Crystal, System, Theory, Remark, Result
H2S adsorbed on Si(111)-(1×1)-H with monolayer H termination of the top Si atoms, molecularly adsorbed at 0.87 per nm², ωB97M-V//r2SCAN+rVV10, not checked against measurements, adsorption energy E_ads (negative = exothermic) -0.14 eV
SiCl3N(C(CH3)(NCH(CH3)2))(CH(CH3)2) adsorbed on Ni/Si-terminated NiSi(111), -, RPBE//rev-vdW-DF2, "the same calculation in rev-vdW-DF2 missed its lab check; a lower, chelated state may have been missed", "E_ads (negative if bound) 1.14 eV; formation energy with gas-phase CH4, NH3, SiH4, HCl and H2 molecules as reference 7.27 eV"